First-principles data

S (P3121) by DFT-PBE (remark: doubtful: it relaxed to a cell whose proportions differ from the given one's by over 8%) → electron effective mass m* 1.03 m0
Ba2ZrSnO6 (Fm-3m) by DFT-PBE → electron effective mass m* 0.46 m0
orthorhombic PbCP2H5I3 (Amm2) by PBE+D3(BJ) → electron effective mass m* 0.25 m0
cubic Sc2Sn2O7 (Fd-3m) by DFT-PBEsol → electron effective mass m* 0.39 m0
tetragonal Hf2NbTiO8 (I-42m) by DFT-r2SCAN → electron effective mass m* 2.35 m0
rhombohedral CsMnCl3 (cesium manganese chloride) (R-3m) by DFT-PBEsol (remark: not the ground state) → electron effective mass m* 1.43 m0
LaYSc2O6 (P4/mmm) by DFT-r2SCAN → electron effective mass m* 0.64 m0
hexagonal K5AgSe3 (P-62m) by rSCAN → electron effective mass m* 0.29 m0
In2Ga2AlN5 (C222) by DFT-PBE → electron effective mass m* 0.10 m0
orthorhombic Li4AlTaO6 (Amm2), (100) plane strained biaxially by +3%, remaining dimensions unchanged by DFT-PBEsol → electron effective mass m* 1.52 m0
YScTa2O8 (C2), +2.25% shear strain between [100] and [010] by DFT-PBE (remark: doubtful) → electron effective mass m* 1.48 m0
monoclinic GeSi3C3Sn (C2), +4.5% isotropic strain within the (001) plane by optB88-vdW → electron effective mass m* 0.27 m0
14H-SiC (P3m1), +1.5% biaxial strain in the (10-10) plane, other dimensions held by GFN1-xTB (tight binding) → electron effective mass m* 0.63 m0; vs experimental value: unstrained SiC (phase not stated): electron mass = 0.6 m_e
monoclinic Ge2As2STe4 (Cm) by DFT-r2SCAN (remark: doubtful: the gap is so narrow that the bands may be inverted) → electron effective mass m* 0.07 m0
MgSn2O3, 2D sheet, uniaxial Δa/a_0 = +1%, with a the shortest lattice vector by DFT (LDA) → electron effective mass m* 0.86 m0
hexagonal TiO2 (titanium dioxide) (P6_222), -1% isotropic strain within the (10-10) plane by GFN1-xTB (tight binding) → electron effective mass m* 1.98 m0; vs experimental value: unstrained TiO2 (anatase, I41/amd): electron mass = 1 m_e (approximate)
beta-TaNO (P21/c), -2.4% uniaxial strain along [001] by DFT-PBE → electron effective mass m* 0.86 m0
monoclinic ordered W0.5Mo0.5O2 (Cm), at 3 gigapascals by DFT (LDA) (remark: doubtful) → electron effective mass m* 0.64 m0
tetragonal ordered Li3OCl0.5Br0.5 (P4/mmm), -2% isotropic strain within the (001) plane by TPSS → electron effective mass m* 0.43 m0
tetragonal LuSi2TaO8 (I-4), +2.4% isotropic strain within the (001) plane by DFT-PBE (remark: doubtful: the k-points may have missed a band edge, or a crossing of bands) → electron effective mass m* 4.96 m0
trigonal Na6S5O (P31m) by PBE+D3(BJ) → electron effective mass m* 0.35 m0
tetragonal ordered PbZr0.5Ti0.5O3 (P4mm), -1% isotropic strain within the (001) plane by AM05 (remark: doubtful) → electron effective mass m* 0.83 m0
hexagonal ScIn2GaO6 (P-6m2) by DFT-PBEsol → electron effective mass m* 0.23 m0
tetragonal ordered SrTi0.5Hf0.5O3 (P4/mmm) by DFT-PBE (remark: doubtful) → electron effective mass m* 0.67 m0